When an ordered monolayer of the carboxylic acid C19H38O2 (R-COOH → RCOO* + H*, R = octadecyl, H* on a surface anion) on clean anatase TiO2(101) surface is calculated with rev-vdW-DF2 (remark: not checked against measurements; a small difference, which magnifies errors), the incremental reaction energy per added molecule (2.58 → 3.45 nm⁻², negative if exothermic) is -2.8 eV and the incremental reaction energy per added molecule (3.45 → 5.17 nm⁻², negative if exothermic) is -2.6 eV.

We ran RPBE//r2SCAN+rVV10 on an inhibitor layer of (dimethylamino)trimethylsilane (bound by SiMe3(NMe2) → SiC5H14N* + ½ H2) on bare NiSi(010) surface, indexed in Pnma with b as the shortest axis (A = 1.13 nm² per cell) (remark: r2SCAN+rVV10 missed its lab check on layers' densities and losses; another form might fill its gaps; the full layer is bonded otherwise than a lone molecule; the slab has a lower form) and found that its differential reaction energy per molecule between coverages of 0 and 0.9 nm⁻² is 0.18 eV and its differential reaction energy per molecule between coverages of 0.9 and 1.8 nm⁻² is 2.07 eV.

We ran rev-vdW-DF2//r2SCAN+rVV10 on an inhibitor layer of (diethylamino)trimethylsilane (bound by SiMe3(NEt2) → SiC7H18N* + ½ H2) on clean TiN(100) surface (A = 1.78 nm² per cell) (remark: r2SCAN+rVV10 missed its lab check on layers' densities and losses; this layer may not form) and found that its differential reaction energy per molecule between coverages of 0 and 0.6 nm⁻² is -0.40 eV, its differential reaction energy per molecule between coverages of 0.6 and 1.1 nm⁻² is -0.33 eV, its differential reaction energy per molecule between coverages of 1.1 and 1.7 nm⁻² is -0.52 eV and its differential reaction energy per molecule between coverages of 1.7 and 2.2 nm⁻² is 0.15 eV.

When an inhibitor layer of butanoic acid (bound by nPrCOOH → C4H7O2* + ½ H2) on clean Cu(111) (A = 1.48 nm² per cell) is calculated with RPBE//r2SCAN+rVV10 (remark: r2SCAN+rVV10 missed its lab check on layers' densities and losses), the differential reaction energy per molecule between coverages of 0 and 0.7 nm⁻² is 0.32 eV, the differential reaction energy per molecule between coverages of 0.7 and 1.3 nm⁻² is 0.35 eV, the differential reaction energy per molecule between coverages of 1.3 and 2 nm⁻² is 0.49 eV, the differential reaction energy per molecule between coverages of 2 and 2.7 nm⁻² is 0.60 eV, the differential reaction energy per molecule between coverages of 2.7 and 3.4 nm⁻² is 0.59 eV and the differential reaction energy per molecule between coverages of 3.4 and 4 nm⁻² is 0.97 eV.

When an ordered monolayer of the sulfonic acid C18H38O3S (R-SO3H → RSO3* + H*, R = octadecyl, H* on a surface anion) on pristine Cu2O(111) is calculated with optB88-vdW on rev-vdW-DF2 geometries (remark: not checked against measurements; a non-stoichiometric surface may be more stable; a small difference, which magnifies errors; at one density or more, not every molecule is bonded to the surface; at one density or more, protons moved, so the layer isn't quite the equation's product; at one density or more, includes a rearrangement of the surface), the incremental reaction energy per added molecule (3.23 → 4.84 nm⁻², negative if exothermic) is -3.0 eV.

We ran RPBE//r2SCAN+rVV10 on an inhibitor layer of methoxytrimethylsilane (bound by SiMe3(OMe) → SiC4H11O* + ½ H2) on clean W(110) (A = 1.48 nm² per cell) (remark: r2SCAN+rVV10 missed its lab check on layers' densities and losses) and found that its differential reaction energy per molecule between coverages of 0 and 0.7 nm⁻² is 0.36 eV and its differential reaction energy per molecule between coverages of 0.7 and 1.3 nm⁻² is 0.46 eV.

When an ordered monolayer of the carboxylic acid C7H6O2 (R-COOH → RCOO* + H*, R = phenyl, H* on a surface anion) on clean monoclinic WO3(001) is calculated with BEEF-vdW on rev-vdW-DF2 geometries (remark: not checked against measurements; a small difference, which magnifies errors; at one density or more, protons moved, so the layer isn't quite the equation's product), the incremental reaction energy per added molecule (1.84 → 3.69 nm⁻², negative if exothermic) is -1.1 eV.

We ran rev-vdW-DF2//r2SCAN+rVV10 on an inhibitor layer of (diethylamino)trimethylsilane (bound by SiMe3(NEt2) → SiC7H18N* + ½ H2) on clean Ru(0001) (A = 1.57 nm² per cell) (remark: r2SCAN+rVV10 missed its lab check on layers' densities and losses; its electronic state is in doubt) and found that its differential reaction energy per molecule between coverages of 1.9 and 2.5 nm⁻² is 0.42 eV.

When an inhibitor layer of butylphosphonic acid (bound by BuPO3H2 + OH* → PC4H10O3* + H2O) on native oxide of molybdenum, modeled as amorphous MoO3 with 4.1 OH per nm² (A = 1.46 nm² per cell) is calculated with HSE06-D3(BJ)//r2SCAN+rVV10 (remark: r2SCAN+rVV10 missed its lab check on layers' densities and losses; one patch of a glass that a learned potential made; sensitive to the site; some protons have moved), the differential reaction energy per molecule between coverages of 0 and 0.7 nm⁻² is -1.05 eV, the differential reaction energy per molecule between coverages of 0.7 and 1.4 nm⁻² is -0.92 eV, the differential reaction energy per molecule between coverages of 1.4 and 2 nm⁻² is -1.24 eV, the differential reaction energy per molecule between coverages of 2 and 2.7 nm⁻² is -0.14 eV and the differential reaction energy per molecule between coverages of 2.7 and 3.4 nm⁻² is -0.61 eV.

When an inhibitor layer of 1,2-ethanedithiol (bound by ethanedithiol → C2H5S2* + H*, opening a bond of the surface) on a-SiO2 (4.1 OH/nm²) (A = 1.45 nm² per cell) is calculated with rev-vdW-DF2//r2SCAN+rVV10 (remark: r2SCAN+rVV10 missed its lab check on layers' densities and losses; one patch of a glass that a learned potential made; sensitive to the site; the slab has a lower form; this layer may not form), the differential reaction energy per molecule between coverages of 0 and 0.7 nm⁻² is -1.18 eV, the differential reaction energy per molecule between coverages of 0.7 and 1.4 nm⁻² is -0.07 eV, the differential reaction energy per molecule between coverages of 1.4 and 2.1 nm⁻² is -0.29 eV, the differential reaction energy per molecule between coverages of 2.1 and 2.8 nm⁻² is -0.24 eV, the differential reaction energy per molecule between coverages of 2.8 and 3.4 nm⁻² is -0.39 eV and the differential reaction energy per molecule between coverages of 3.4 and 4.1 nm⁻² is 0.16 eV.

When an inhibitor layer of butyl(dimethylamino)dimethylsilane (bound by SiMe2(nBu)(NMe2) + H* → SiC6H15* + C2H7N) on a-Al2O3 (7.2 OH/nm²) (A = 1.11 nm² per cell) is calculated with rev-vdW-DF2//r2SCAN+rVV10 (remark: r2SCAN+rVV10 missed its lab check on layers' densities and losses; one patch of a glass that a learned potential made; the slab has a lower form), the differential reaction energy per molecule between coverages of 0 and 0.9 nm⁻² is -1.24 eV, the differential reaction energy per molecule between coverages of 0.9 and 1.8 nm⁻² is -1.19 eV, the differential reaction energy per molecule between coverages of 1.8 and 2.7 nm⁻² is -0.80 eV and the differential reaction energy per molecule between coverages of 2.7 and 3.6 nm⁻² is -0.05 eV.

We ran rev-vdW-DF2//r2SCAN+rVV10 on an inhibitor layer of CF3C2H4SH (bound by CF3C2H4SH → C3H4SF3* + ½ H2) on clean Mo(110) (A = 1.54 nm² per cell) (remark: r2SCAN+rVV10 missed its lab check on layers' densities and losses; its electronic state is in doubt) and found that its differential reaction energy per molecule between coverages of 3.9 and 4.6 nm⁻² is -2.37 eV, its differential reaction energy per molecule between coverages of 4.6 and 5.2 nm⁻² is -1.50 eV, its differential reaction energy per molecule between coverages of 5.2 and 5.9 nm⁻² is -1.23 eV and its differential reaction energy per molecule between coverages of 5.9 and 6.5 nm⁻² is 1.80 eV.

When an inhibitor layer of 1,2-ethanedithiol (bound by ethanedithiol + OH* → C2H5S2* + H2O) on amorphous HfO2 with 6.7 OH per nm² (1.19 nm² cell) is calculated with r2SCAN+rVV10 (remark: this method missed its lab check on layers' densities and losses; one patch of a glass that a learned potential made; the full layer is unfavourable at 200 °C and 100 Pa), the differential reaction energy per molecule between coverages of 2.5 and 3.3 nm⁻² is 0.26 eV and the differential reaction energy per molecule between coverages of 3.3 and 4.2 nm⁻² is 0.77 eV.

When an ordered monolayer of the thiol C12H23F3S (R-SH → RS* + ½ H2, R = 12,12,12-trifluorododecyl) on bare Co(0001) is calculated with BEEF-vdW on rev-vdW-DF2 geometries (remark: not checked against measurements; a small difference, which magnifies errors), the incremental reaction energy per added molecule (3.17 → 3.81 nm⁻², negative if exothermic) is -1.9 eV and the incremental reaction energy per added molecule (3.81 → 4.76 nm⁻², negative if exothermic) is -2.0 eV.

We ran optB88-vdW on rev-vdW-DF2 geometries on an ordered monolayer of the phosphonic acid C12H27O3P (R-PO(OH)2 → RPO3H* + H*, R = dodecyl, H* on a surface anion) on bare wurtzite ZnO(10-10) (remark: not checked against measurements; a small difference, which magnifies errors; at one density or more, protons moved, so the layer isn't quite the equation's product) and found that its incremental reaction energy per added molecule (2.39 → 2.98 nm⁻², negative if exothermic) is -3.9 eV.

We ran optB88-vdW//r2SCAN+rVV10 on an inhibitor layer of 3-hexyne (bound by hexyne + H* → C6H11*) on Si(100)-(2×1), with one H on each dimer atom (1.18 nm² cell) (remark: r2SCAN+rVV10 missed its lab check on layers' densities and losses; this layer may not form) and found that its differential reaction energy per molecule between coverages of 0 and 0.8 nm⁻² is -2.13 eV, its differential reaction energy per molecule between coverages of 0.8 and 1.7 nm⁻² is -2.28 eV, its differential reaction energy per molecule between coverages of 1.7 and 2.5 nm⁻² is -2.28 eV, its differential reaction energy per molecule between coverages of 2.5 and 3.4 nm⁻² is -1.90 eV and its differential reaction energy per molecule between coverages of 3.4 and 4.2 nm⁻² is -0.33 eV.

When an ordered monolayer of the thiol C4H10S (R-SH → RS* + H*, R = butyl, H* on a surface anion) on clean monoclinic ZrO2(-111) is calculated with optB88-vdW on rev-vdW-DF2 geometries (remark: not checked against measurements; a small difference, which magnifies errors; at one density or more, protons moved, so the layer isn't quite the equation's product), the incremental reaction energy per added molecule (2.25 → 4.51 nm⁻², negative if exothermic) is -1.1 eV.

When an inhibitor layer of trimethoxy(propyl)silane (bound by Si(nPr)(OMe)3 + H* → SiC5H13O2* + CH4O) on OH- and NH-terminated β-Si3N4(0001) (6.0 OH/nm², 6.0 NH/nm²) (A = 1.50 nm² per cell) is calculated with rev-vdW-DF2//r2SCAN+rVV10 (remark: r2SCAN+rVV10 missed its lab check on layers' densities and losses; the slab has a lower form; this layer may not form), the differential reaction energy per molecule between coverages of 0 and 0.7 nm⁻² is -0.72 eV, the differential reaction energy per molecule between coverages of 0.7 and 1.3 nm⁻² is -0.71 eV, the differential reaction energy per molecule between coverages of 1.3 and 2 nm⁻² is -0.68 eV and the differential reaction energy per molecule between coverages of 2 and 2.7 nm⁻² is 0.31 eV.

We ran optB88-vdW on rev-vdW-DF2 geometries on an ordered monolayer of the phosphonic acid C18H39O3P (R-PO(OH)2 → RPO3H* + H*, R = octadecyl, H* on a surface anion) on bare rutile SnO2(110) (remark: not checked against measurements; sensitive to the slab's thickness; a small difference, which magnifies errors; at one density or more, not every molecule is bonded to the surface; at one density or more, protons moved, so the layer isn't quite the equation's product; at one density or more, a proton has passed between the heads, so the equation gives their average form) and found that its incremental reaction energy per added molecule (3.11 → 4.66 nm⁻², negative if exothermic) is -3.5 eV.